Crystal & Space group & System & Theory & Remark & Result \\
\hline
rutile-type rhodium(IV) oxide(110) surface & - & 12.7 Å thin film & LDA & - & average DOS within approximately ±0.2 eV of the Fermi level 0.738 states/eV per atom \\
rock-salt InSe & Fm-3m & - & PW91 & - & average DOS within approximately ±0.2 eV of the Fermi level 0.513 states/eV per atom; average v_F 8.190 10⁵ m/s \\
ordered PtGe0.5Si0.5 & - & thin film exposing the (100) face, roughly 7 angstroms thick, using the ordered phase's crystallographic axes, outermost germanium atoms replaced by tin & LDA & - & average DOS within approximately ±0.2 eV of the Fermi level 0.388 states/eV per atom \\
monoclinic MgIn2Sb(010) surface & Cm & 8.2 Å thin film & PBEsol & - & average DOS within approximately ±0.2 eV of the Fermi level 0.391 states/eV per atom \\
trigonal PtNi2Si6(11-20) surface & P-3m1 & 7.9 Å thin film & PBE & - & average DOS within approximately ±0.2 eV of the Fermi level 0.263 states/eV per atom \\
boron nitride (BN) & - & thin film exposing the (110) face, approx. thickness 9 Å, In instead of the outermost B & PBE & - & average DOS within approximately ±0.2 eV of the Fermi level 0.236 states/eV per atom \\
TiNbSi4 & Amm2 & (010) surface, 3.5 Å film & PBE & - & average DOS within approximately ±0.2 eV of the Fermi level 0.938 states/eV per atom \\
rock-salt indium monophosphide(110) surface & Fm-3m & 9.8 Å thin film & r2SCAN & - & average DOS within approximately ±0.2 eV of the Fermi level 0.468 states/eV per atom \\
AuCd-type MoPt(100) surface & - & 9.0 Å thin film & PBE & - & average DOS within approximately ±0.2 eV of the Fermi level 0.949 states/eV per atom \\
tetragonal ordered FeS0.5Se0.5 & P4mm & free-standing 2D crystal, number of layers: 4 & LDA & doubtful & average DOS within approximately ±0.2 eV of the Fermi level 0.629 states/eV per atom \\
Ag & Fm-3m & (001) surface, 4.1 Å film & SCC-DFTB (tight binding) & - & average DOS within approximately ±0.2 eV of the Fermi level 0.436 states/eV per atom \\
fcc Ir & Fm-3m & (110) surface, 16.3 Å film & PBEsol+SOC & - & average DOS within approximately ±0.2 eV of the Fermi level 1.162 states/eV per atom \\
rock-salt TiN & Fm-3m & (110) surface, 4.5 Å film & LDA & - & average DOS within approximately ±0.2 eV of the Fermi level 0.541 states/eV per atom \\
orthorhombic PdNiGeSi(110) surface & Pmm2 & 9.3 Å thin film & PBE & - & average DOS within approximately ±0.2 eV of the Fermi level 0.272 states/eV per atom \\
hcp titanium(11-20) surface & - & 7.3 Å thin film & PBE & doubtful & average DOS within approximately ±0.2 eV of the Fermi level 1.128 states/eV per atom \\
NiAs-type chromium(II) telluride(10-10) surface & - & 7.0 Å thin film & PBEsol & - & average DOS within approximately ±0.2 eV of the Fermi level 0.470 states/eV per atom; spin polarisation near the Fermi level 25.74 %; maximum local spin moment 3.569 Bohr magnetons \\
AlB2-type ScB2 & P6/mmm & - & PBEsol & - & average DOS within approximately ±0.2 eV of the Fermi level 0.307 states/eV per atom; average v_F 6.080 10⁵ m/s \\
trigonal CuAl3(10-10) surface & P-3m1 & 4.8 Å thin film & PBE+D3(BJ) & doubtful: the k-mesh, or the interpolation on it, may be too coarse & average DOS within approximately ±0.2 eV of the Fermi level 0.198 states/eV per atom \\
WC-type NbN & P-6m2 & (11-20) surface, 8.8 Å film & r2SCAN+rVV10 & - & average DOS within approximately ±0.2 eV of the Fermi level 0.516 states/eV per atom \\
LiCdSn & P63/mmc & (11-20) surface, 9.6 Å film & PBEsol & - & average DOS within approximately ±0.2 eV of the Fermi level 0.336 states/eV per atom \\
calcium metal (Ca) & - & thin film exposing the (110) face, approx. thickness 10 Å, La instead of the outermost Ca & PBE & - & average DOS within approximately ±0.2 eV of the Fermi level 2.300 states/eV per atom \\
orthorhombic ZrMoS4 & Pmmn & free-standing 2D crystal, 1L & PBE+D3(BJ) & - & average DOS within approximately ±0.2 eV of the Fermi level 0.585 states/eV per atom \\
rhombohedral PtAgCu3(11-20) surface & R3m & 5.5 Å thin film & r2SCAN & - & average DOS within approximately ±0.2 eV of the Fermi level 0.394 states/eV per atom \\
tetragonal RuNiGaAl & P4mm & - & PBEsol & - & average DOS within approximately ±0.2 eV of the Fermi level 0.352 states/eV per atom; average v_F 5.261 10⁵ m/s \\
TiCrO4 & Pmn21 & (100) surface, 7.3 Å film & PBEsol & - & average DOS within approximately ±0.2 eV of the Fermi level 0.148 states/eV per atom; spin polarisation near the Fermi level 96.63 %; maximum local spin moment 2.038 Bohr magnetons \\
monoclinic MgSb2(010) surface & P21/m & 10.1 Å thin film & PBE & - & average DOS within approximately ±0.2 eV of the Fermi level 0.191 states/eV per atom \\
CrB & Cmcm & (001) surface, 7.3 Å film & PBEsol & doubtful & average DOS within approximately ±0.2 eV of the Fermi level 1.025 states/eV per atom \\
Pd & Fm-3m & (111) surface, 4.5 Å film & PBE & doubtful & average DOS within approximately ±0.2 eV of the Fermi level 2.427 states/eV per atom \\
cubic lanthanum hexaboride (LaB6) & Pm-3m & (110) slab, 5.8 Å thin film & AM05 & - & average DOS within approximately ±0.2 eV of the Fermi level 0.456 states/eV per atom \\
HfMoN2 & P-6m2 & - & LDA & - & average DOS within approximately ±0.2 eV of the Fermi level 0.433 states/eV per atom; average v_F 4.725 10⁵ m/s \\
Co2Si & Pnma & (001) surface, 10.5 Å film & PBEsol & - & average DOS within approximately ±0.2 eV of the Fermi level 1.002 states/eV per atom; spin polarisation near the Fermi level -24.58 %; maximum local spin moment 1.109 Bohr magnetons \\
monoclinic ordered Ta0.5Nb0.5C(010) surface & C2/m & 4.7 Å thin film & r2SCAN & - & average DOS within approximately ±0.2 eV of the Fermi level 0.518 states/eV per atom \\